Calculated properties

Within DFT-HSE06, Ba8Hf3Nb4O24 (Pm-3m) is found to have a density ρ of 7.04 g/cc and a formation energy ΔEcp relative to the most competing phases of 45 meV atom⁻¹.

Within PBE0, Ba23Sr6CuO30 (P1) is found to have a volume of 20.2 Å^3/atom.

Within DFT-r2SCAN, a (011)-oriented surface of La3CBi (Pnma) is found to have a work function φ of 2.15 eV.

SrLaY2NiBi3S (R3m) was studied in r2SCAN+rVV10, where its shear modulus of elasticity equals 35 GPa and its Young's modulus (Y) equals 88 GPa.

Within DFT-r2SCAN, Mg3ScHf8Ti4N16 (I4/mmm) is found to have a largest local moment of 0.33 μ_B, a magnetic polarization J of 0.00 T, an absolute spin polarisation at the Fermi level of 0.00 % and an energy of the lowest non-ferromagnetic order relative to the ferromagnetic state of -9 meV per magnetic atom.

Within r2SCAN+rVV10, Li2MgSnSe4 (I-4) is found to have a net magnetization of 0.00 μB/atom.

copper(II) chromate (CuCrO4) (P-1) was studied in r2SCAN+U+rVV10, where its formation energy equals -1.31 eV per atom.

Sc5GeTa18S36 (P321) was studied in r2SCAN+rVV10, where its compression modulus equals 99 GPa.